DFT results

## Y3CuAl3Ge2 (space group P-62m), (10-10) surface, 18.1 Å film
HSE results
calculated band-gap energy: 0.00 eV

## cubic AmP (space group Fm-3m, No. 225)
PBEsol+D4 results
formation energy per atom: -1.30 eV atom⁻¹

## orthorhombic SrCuS2(001) surface (space group Cmcm, No. 63), 9.0 Å film
r2SCAN+SOC results
CBM depth below vacuum: 3.96 eV

## monoclinic LaNi2GeN (space group C2/c, No. 15), neutral Ni vacancy (V(Ni)), 30-atom cell
r2SCAN+rVV10 results
electronic density of states near the Fermi level (within about 0.4 eV): 0.605 states/eV per atom

## Ti2Rh (space group I4/mmm), Ca substituting for Rh, 1 in 9
HSE results
electronic density of states near the Fermi level (within about 0.4 eV): 0.466 states/eV per atom

## tetragonal Sr2Ir4SnSb3 (space group P-4m2, No. 115), neutral Sb-on-Ir antisite (Sb(Ir)) (site 3 of 3), 30-atom cell, from the pure elements
MACE-MPA-0 (machine-learned potential) results
E_form: 1.23 eV

## rhombohedral CuGeAsS (space group R3m, No. 160)
SevenNet-0 (machine-learned potential) results
formation energy per atom: -0.20 eV atom⁻¹

## MnGaSn, (001) slab, about 12 Å thick, with In for the outermost Sn
HSE results
remark: doubtful
work function Φ: 4.44 eV

## tetragonal Fe3Al4 (space group I4/mmm, No. 139)
r²SCAN results
electronic density of states near the Fermi level (within about 0.4 eV): 0.575 states/eV per atom
spin polarization P close to the Fermi level: -31.91 %
highest spin moment of any atom: 2.262 μB

## monoclinic Ta2WGe3Si3 (space group C2, No. 5), Mn-on-Ta substitution (Mn(Ta)), 1 in 6
HSE results
electronic density of states near the Fermi level (within about 0.4 eV): 0.190 states/eV per atom

## lacroixite (NaAlPO4F), neutral F vacancy (V(F)), 48-atom cell
GGA-PBEsol results
total magnetic moment per cell: 1 μB
highest spin moment of any atom: 0.052 μB

## rhombohedral Sb3Se4 (space group R-3m, No. 166), 2D form, 1 layer
r2SCAN+rVV10 results
electronic density of states near the Fermi level (within about 0.2 eV): 0.379 states/eV per atom